Simulation summary

amorphous InGaZnO4, Ga atom (bonded to 4 O; 2.83 Å from the defect) at interstitial H (charge -1; as H on metal; nearest metals Zn at 1.8 Å, In at 2.0 Å, Ga at 2.8 Å, Ga at 3.1 Å and In at 3.2 Å) by r2SCAN (remark: such values missed their lab check; a learned potential made the glass; usually not the lowest form at this charge; the sign means little, as η is near 1) => quadrupole coupling C_Q of ⁷¹Ga -14.0 MHz, field-gradient asymmetry η 0.93